Computed values

1. PtGaCrO6 (P4_2nm): r²SCAN B0 242 GPa
2. CuMgMn3O8 (Cm): r²SCAN+U B0 133 GPa
3. Ti2CSe (P6_3/mmc): r²SCAN B0 172 GPa
4. Cu2S (P43212): r²SCAN B0 103 GPa